Simulation summary

Q: What does DFT (r2SCAN) give for MnCo5Ga2 in P4/mmm?
A: The largest atomic moment is 3.26 μB, the magnetisation is 1.29 T, the size of the spin polarisation at Fermi level is 4 % and the lead of parallel spins over the best other order is 103 meV per magnetic atom.

Task: estimate the DFT (r2SCAN) result for MoHg3Mg8S12 in P1, #1.
Answer: largest atomic moment 2.37 μB, magnetisation 0.00 T and lead of parallel spins over the best other order -4 meV per magnetic atom

Q: What does r²SCAN+rVV10 give for CoHo3O6 in Cmc21, #36 (remark: 4f moments left out; the magnetic order is undecided)?
A: The largest atomic moment is 2.72 μB, the magnetisation is 0.36 T and the lead of parallel spins over the best other order is 2 meV per magnetic atom.

Task: estimate the DFT (r2SCAN) result for HgZr in P4/mmm, #123 (remark: the magnetic order is undecided).
Answer: largest atomic moment 0.50 μB, magnetisation 0.00 T, size of the spin polarisation at Fermi level 0.00 % and lead of parallel spins over the best other order -2 meV per magnetic atom

Task: estimate the r²SCAN+U result for Cu23VO24 in P-1.
Answer: largest atomic moment 1.73 μB, magnetisation 0.04 T and lead of parallel spins over the best other order -27 meV per magnetic atom

Task: estimate the DFT (r2SCAN) result for Al24Ga7FeN32 in Cm, #8 (remark: the magnetic order is undecided).
Answer: largest atomic moment 3.60 μB, magnetisation 0.09 T and lead of parallel spins over the best other order 0.0 meV per magnetic atom

Q: What does DFT (r2SCAN) give for Hf4UC5 in R-3m, #166?
A: The largest atomic moment is 1.09 μB, the magnetisation is 0.00 T, the size of the spin polarisation at Fermi level is 0.00 % and the lead of parallel spins over the best other order is -6 meV per magnetic atom.

Task: estimate the DFT (r2SCAN) result for Mo8CdEu4Cs3O32 in P1, #1 (remark: the magnetic order is undecided).
Answer: largest atomic moment 6.13 μB, magnetisation 0.37 T, size of the spin polarisation at Fermi level 100 % and lead of parallel spins over the best other order 0.0 meV per magnetic atom

Task: estimate the DFT (r2SCAN) result for Mn4FeC2 in C2.
Answer: largest atomic moment 3.04 μB, magnetisation 0.57 T and size of the spin polarisation at Fermi level 19 %

Q: What does r²SCAN+U give for Ra2V3O9 in Cc?
A: The largest atomic moment is 0.71 μB, the magnetisation is 0.00 T and the lead of parallel spins over the best other order is -3 meV per magnetic atom.

Task: estimate the DFT (r2SCAN) result for Co4Zn in I4/m.
Answer: largest atomic moment 1.97 μB, magnetisation 1.51 T, size of the spin polarisation at Fermi level 65 % and lead of parallel spins over the best other order 161 meV per magnetic atom

Task: estimate the r²SCAN+U result for LiTi2O4 in P2/m (remark: the magnetic order is undecided).
Answer: largest atomic moment 0.61 μB, magnetisation 0.00 T and lead of parallel spins over the best other order 0.0 meV per magnetic atom